{"formula": "zinc-blende ZnSe", "sg": "F-43m", "case": "-0.8% uniaxial strain along [001]", "xc": "Stillinger-Weber (force field)", "E_strain [meV per atom]": 0.275, "uniaxial stress (+ tensile, − compressive) [GPa]": -0.482}
{"formula": "Ge3Si", "sg": "P-4m2", "case": "+3% (001) biaxial strain", "xc": "vdW-DF-cx", "E_strain [meV per atom]": 15.24, "mean biaxial stress (tension positive) [GPa]": 3.430}